Computed values

When Au substituting for Ba in cubic BaSnO3 (Pm-3m) (25% Au) is calculated with r²SCAN, the change in volume per atom is -0.647 %.

We ran GGA-PBE on the point defect P$_{C}$ in TiCrC$_{2}$ (No. 166) (1 out of 14) (remark: doubtful) and found that its change in volume per atom is 3.971 %.

We ran r²SCAN on the point defect Zr$_{Y}$ in elpasolite Rb$_{2}$NaYF$_{6}$ (1 out of 4) (remark: doubtful) and found that its change in volume per atom is -0.758 %.

When Se substituting for N (site 6 of 8) in Ge3Si3N8 (Pm) (1 in 16) is calculated with GGA-PBE (remark: doubtful), the change in volume per atom is 1.291 %.

When the point defect Al$_{Zn}$ (next to 4 Te) in ordered ZnS$_{0.5}$Te$_{0.5}$ (No. 156) (25% Al doping) is calculated with r²SCAN (remark: doubtful), the change in volume per atom is 2.513 %.

When the point defect Sn$_{Na}$ in sodium hydride (No. 225) (1 out of 16) is calculated with r²SCAN (remark: doubtful), the change in volume per atom is 4.451 %.

When the point defect O$_{F}$ in potassium hexafluoroplatinate(IV) (No. 164) (5.56% O doping) is calculated with GGA-PBEsol, the change in volume per atom is 0.469 %.

We ran r²SCAN on the point defect Cd$_{Pd}$ (site 1 of 3) in ZrAl3-type MgPd$_{3}$ (16.7% Cd doping) (remark: doubtful) and found that its change in volume per atom is 3.879 %.

When the point defect Al$_{Hg}$ in cinnabar (mercury sulfide) (No. 154) (8.33% Al doping) is calculated with r2SCAN+D3(BJ) (remark: doubtful), the change in volume per atom is -3.526 %.

When the point defect Zr$_{Hf}$ (next to 2 C and 4 N) in Hf$_{4}$CN$_{3}$ (No. 65) (25% Zr doping) is calculated with r²SCAN (remark: doubtful), the change in volume per atom is 1.295 %.

When P substituting for S in PdSeS (Pca21) (12.5% P) is calculated with rev-vdW-DF2 (remark: doubtful), the change in volume per atom is -4.306 %.

When N substituting for O in SrCu2O2 (I41/amd) (25% N) is calculated with GGA-PBE (remark: doubtful), the change in volume per atom is 1.168 %.

We ran GGA-PBE on the point defect F$_{O}$ in titanium dioxide (No. 227) (25% F doping) (remark: doubtful) and found that its change in volume per atom is 6.613 %.

When the point defect Mn$_{Mo}$ in VMoO$_{2}$ (No. 164) (25% Mn doping) is calculated with GGA-PBE (remark: doubtful), the change in volume per atom is -0.983 %.

We ran GGA-PBE on F substituting for O (next to 1 Hf) in Pb2HfTiO6 (Pmm2) (8.33% F) (remark: doubtful) and found that its change in volume per atom is 2.587 %.

We ran r²SCAN on Cd substituting for In (site 2 of 5) in Ag4In7Bi (Amm2) (14.3% Cd) and found that its change in volume per atom is -1.328 %.

We ran GGA-PBE on Sb substituting for Sn in PbSnSeTe (R3m) (1 in 7) (remark: doubtful: the cells may differ in a second way, such as a distortion that only some of them made, so their differences needn't come from the stated change) and found that its change in volume per atom is -1.097 %.

When Al substituting for Co (next to 3 Co, 4 Ge, 3 Ru and 1 Si) in Ru2Co5Ge2Si2 (P3m1) (20% Al) is calculated with GGA-PBEsol, the change in volume per atom is 4.525 %.

When Ag substituting for Si in α-quartz SiO2 (P3221) (1 in 9) is calculated with GGA-PBE (remark: doubtful), the change in volume per atom is 3.220 %.